Simulation summary

compound, case, method, remark, result
"freestanding Hf0.5Zr0.5O2 membrane with (100) faces and 6 cation layers, derived from the monoclinic P21/c polymorph", "alternating Hf/Zr planes, under -3% in-plane biaxial strain, no adsorbates", r2SCAN+rVV10, not checked against measurements, ECoN in cation layer 1 from the surface (mean of both sides) 5.5; ECoN in cation layer 2 from the surface (mean of both sides) 6.8; ECoN in cation layer 3 from the surface (mean of both sides) 6.8
"freestanding ZrO2 membrane with (011) faces and 8 cation layers, derived from the monoclinic P21/c polymorph", with 3 adsorbed H2O per face in a 38 Å² surface unit cell, r2SCAN+rVV10, not checked against measurements, ECoN in cation layer 1 from the surface (mean of both sides) 6.6; ECoN in cation layer 2 from the surface (mean of both sides) 6.4; ECoN in cation layer 3 from the surface (mean of both sides) 6.6; ECoN in cation layer 4 from the surface (mean of both sides) 6.6
Pbcn HfO2 (010) slab in vacuum (8 cation layers), "indices in the a, b, c = 4.9, 5.7, 5.2 Å setting, adsorbate-free", r2SCAN+rVV10, not checked against measurements, ECoN in cation layer 1 from the surface (mean of both sides) 4.8; ECoN in cation layer 2 from the surface (mean of both sides) 5.8; ECoN in cation layer 3 from the surface (mean of both sides) 5.9; ECoN in cation layer 4 from the surface (mean of both sides) 5.9
free-standing (100)-cut membrane of rutile-structured TiO2 (P42/mnm) comprising 10 cationic layers, without adsorbed species, r2SCAN+rVV10, not checked against measurements, "effective coordination number in cation layer 1, counted from the surface with the higher vacuum level 4.5; effective coordination number in cation layer 2, counted from the surface with the higher vacuum level 5.7; effective coordination number in cation layer 3, counted from the surface with the higher vacuum level 5.9; effective coordination number in cation layer 4, counted from the surface with the higher vacuum level 5.9; effective coordination number in cation layer 5, counted from the surface with the higher vacuum level 6.0; effective coordination number in cation layer 6, counted from the surface with the higher vacuum level 6.0"
a free-standing (110) film of 5 cation layers cut from rock salt (Fm-3m) MgO, bare, r2SCAN+rVV10, not checked against measurements, ECoN in cation layer 1 from the surface (mean of both sides) 3.9; ECoN in cation layer 2 from the surface (mean of both sides) 5.9; ECoN in cation layer 3 from the surface (mean of both sides) 6.0
freestanding GaN thin film with (0001) orientation and 2 cation layers derived from the wurtzite structure (P63mc), "2×2 slab, F⁻ on the positive side and H⁺ on the negative side, each at a coverage of 3 per 35 Å²", r2SCAN+rVV10, not checked against measurements, effective coordination number (ECoN) of cation layer 1 from the positive polar face 4.3; effective coordination number (ECoN) of cation layer 2 from the positive polar face 3.9
free-standing (101)-cut membrane of rutile-structured GeO2 (P42/mnm) comprising 5 cationic layers, without adsorbed species, r2SCAN+rVV10, not checked against measurements, ECoN in cation layer 1 from the surface (mean of both sides) 4.1; ECoN in cation layer 2 from the surface (mean of both sides) 6.0; ECoN in cation layer 3 from the surface (mean of both sides) 6.0
"unsupported ultrathin film of alpha-phase Al2O3 (corundum, R-3c) consisting of 12 cation layers parallel to (10-10)", "hkl in the 4.8 × 4.8 × 13.0 Å cell setting, 2 H2O/62 Å² adsorbed on each face", r2SCAN+rVV10, not checked against measurements, ECoN in cation layer 1 from the surface (mean of both sides) 4.6; ECoN in cation layer 2 from the surface (mean of both sides) 5.5; ECoN in cation layer 3 from the surface (mean of both sides) 5.6; ECoN in cation layer 4 from the surface (mean of both sides) 5.8; ECoN in cation layer 5 from the surface (mean of both sides) 5.8; ECoN in cation layer 6 from the surface (mean of both sides) 5.8
freestanding AlN thin film with (0001) orientation and 6 cation layers derived from the wurtzite structure (P63mc), "OH⁻/H⁺ adsorbed on the positive/negative polar surface, 2 of each per 2×2 supercell of area 33 Å²", r2SCAN+rVV10, not checked against measurements, effective coordination number (ECoN) of cation layer 1 from the positive polar face 4.1; effective coordination number (ECoN) of cation layer 2 from the positive polar face 3.8; effective coordination number (ECoN) of cation layer 3 from the positive polar face 3.9; effective coordination number (ECoN) of cation layer 4 from the positive polar face 3.9; effective coordination number (ECoN) of cation layer 5 from the positive polar face 3.9; effective coordination number (ECoN) of cation layer 6 from the positive polar face 3.8